Computed values

Compound, Symmetry, Case, measured, Theory, Remark, ΔHf [eV atom⁻¹]
V2HfMoO8, "Cmmm, no. 65", -, -, PBE, -, -2.5
Sn6SSe2Te3, "C2/m, no. 12", -, -, LDA, doubtful: it includes the strain energy of another functional's geometry, -0.3
Mg2Zn3O5, "Imm2, no. 44", -, -, PBEsol, -, -2.0
Y2ScAlO6, "I4/m, no. 87", -, -, r²SCAN, doubtful: it includes the strain energy of another functional's geometry, -3.7
CsCl-type TaMo, -, -, -, PBEsol, -, -0.2
cuprous aluminate (CuAlO2), "R3m, no. 160", -, -, PBE, doubtful: it includes the strain energy of another functional's geometry, -1.6
TiMoCr2, "Fm-3m, no. 225", -, -, PBE, -, 0.0
Cu4SnP4, "P-43m, no. 215", -, -, PBE+D3(BJ), doubtful: it includes the strain energy of another functional's geometry, 0.2
TiNbCo4, "R-3m, no. 166", -, -, r²SCAN, -, -0.1
W2S3Te, "Imm2, no. 44", -, -, optB88-vdW, doubtful: it includes the strain energy of another functional's geometry, -0.7
Zr3GeO8, P2/m, -, -, PBE, -, -2.9
iron(II) selenide (FeSe), "P4/nmm, no. 129", -, formation enthalpy = -69 kJ/mol (298 K), LDA, doubtful: it includes the strain energy of another functional's geometry, -0.2
Mg2HfZrO6, "P4/mmm, no. 123", -, -, LDA, -, -2.9
ZrTiVN3, "P-3m1, no. 164", P-3m1 order with 33% unlike pairs, -, PET-OMAD-S (machine-learned potential), -, -1.6
WMoS4, "Pmn2_1, no. 31", -, -, r²SCAN, doubtful: it includes the strain energy of another functional's geometry, -0.8
La2FeZrS6, "Fm-3m, no. 225", -, -, SevenNet-0 (machine-learned potential), -, -1.4